First-principles data

We ran DFT-PBEsol on the band of the O-C stretch of CH3 bonded to O (the lower in wavenumber of 2 such; one mode per cell) at the reacting site after the step O-Hf(OMe)3* → O-HfH(OMe)2* + H2C=O (earlier: Hf(OMe)4 monomer binds at O-H and loses OMe as MeOH) on Q³ α-cristobalite SiO2(101) surface (4.9 SiOH nm⁻²) (A_cell = 1.6 nm²) (remark: another conformer than in r2SCAN+rVV10; the product may have lower forms) and found that its d_avg of the bonds involved in the stretching mode is 1.425 Å.